* Au₄PbSiP₄ (space group Amm2): DFT-r2SCAN (remark: doubtful: it includes the strain energy of another functional's geometry) mixing enthalpy with respect to Cmcm Au₂PbP₂ and Cmcm Au₂SiP₂ -14.76 meV/atom